First-principles data

At the GGA-PBEsol level, the Sc3SiN2(20-21) surface in P63/mmc shows an E_surf of 1.6 J m⁻².
At the HSE06 with spin-orbit coupling where it matters, averaged at 300 K, over all directions level, AgCu3In4Te8 in P1 shows an average hole effective mass (HSE06) of 0.43 m0.
At the r²SCAN level, ScC in I4/mmm shows a net spin moment of 0.0 μB per atom.
At the r²SCAN level, infinite-layer NdNiO2 (remark: 4f moments left out) shows a maximum on-site magnetic moment of 0.98 μB, a magnetization of 0.00 T, a magnitude of the spin polarization at the Fermi level of 0.00 % and an energy of the lowest non-ferromagnetic order relative to the ferromagnetic state of -65 meV per magnetic atom.
According to r2SCAN+rVV10, In5Sn6 in C2/m has a theoretical energy band gap of 0.0 eV.
At the r2SCAN+rVV10 level, ErCu2ScTe4 in P3m1 shows a formation energy from the elements of -1.0 eV atom⁻¹.
According to r2SCAN+rVV10, Nb3SeS3 in P21/m has a formation energy from the elements of -1.3 eV atom⁻¹.
According to r2SCAN+rVV10, Cu2CdGeTe3S in Cm has a bulk modulus B of 59 GPa.
At the r2SCAN+rVV10 level, CdZnTeSe in R3m shows a modulus of rigidity of 19 GPa and an elastic modulus (E) of 51 GPa.
At the r2SCAN+rVV10 level, NaCu3Se2 in C2/m shows a V/N of 18 Å^3/atom.
According to the study of doping limits (r2SCAN, against HSE06's band edges), MgZnSi2P4 in I-4 has an n-type Fermi-level pinning position below the conduction band edge of -0.15 eV and a p-type doping limit relative to the valence band maximum of 0.51 eV.
At the r²SCAN level, LuWN3 in R3c shows a V/N of 12 Å^3/atom.